{"compound": "Mn5Si", "space_group": "Cmmm", "method": "PET-OMat-S (machine-learned potential)", "V/N [Å³ per atom]": 11.0}